First-principles data

* MgCrO4 [Cmcm, orthorhombic]: PET-OMAD-S (machine-learned potential) average lattice thermal conductivity at 300 K 8.007 W/(m K), Tr(κ_L)/3 at 300 K with zero isotopic mass variance 8.071 W/(m K)
* MgPd2Cu [P4/mmm, tetragonal]: HSE06 electronic density of states near the Fermi level (within about 0.2 eV) 0.153 states/eV per atom, average v_F 10.34 10⁵ m/s
* ilmenite-type ZnSnO3 [R-3], +3.6% uniaxial strain along [0001], other dimensions held: r2SCAN (remark: without LO-TO splitting) ω_max(Γ) 609 1/cm
* AlTe [Fm-3m, cubic]: LDA V/N 24 Å^3/atom
* TiMoCN [P4mm, tetragonal]: PBEsol calculated band gap 0.0 eV
* InYAl4 [P-3m1, trigonal]: r2SCAN electronic density of states near the Fermi level (within about 0.4 eV) 0.468 states/eV per atom
* SrSc2SnO6 [R3, rhombohedral], at 4 GPa: r2SCAN V/N 13 Å^3/atom
* HgAl2Se4 [P-42m, tetragonal]: HSE06 lowest zone-center optical phonon frequency (negative if imaginary) 49.27 1/cm
* HgZn3S2Se2 [Amm2]: PBEsol+D3(BJ) (remark: doubtful: it includes the strain energy of another functional's geometry) heat of formation -0.6 eV atom⁻¹
* Mo2IrRh [P4/mmm, tetragonal]: HSE06 single-crystal elastic constant C13 208.1 GPa, single-crystal elastic constant C33 584.5 GPa, single-crystal elastic constant C44 226.4 GPa, ν_VRH 0.256, polycrystalline longitudinal sound velocity 6.452 km s⁻¹, polycrystalline transverse sound velocity 3.695 km s⁻¹
* NaRhF6 [R-3, rhombohedral]: CHGNet 0.3.0 (machine-learned potential) single-crystal elastic constant C44 9.09 GPa, ν_VRH 0.368, polycrystalline longitudinal sound velocity 2.851 km s⁻¹, polycrystalline transverse sound velocity 1.304 km s⁻¹, Debye temperature from elastic constants 176.9 K
* Cd2Mg3S2Te3 [R3m], +2% biaxial strain in the (0001) plane, other dimensions held: TASK calculated direct gap E_g,dir 2.029 eV